DFT results

At the r2SCAN level, the (0001) face of AlCCrV [P-3m1] shows a surface energy σ of 2.48 J m⁻².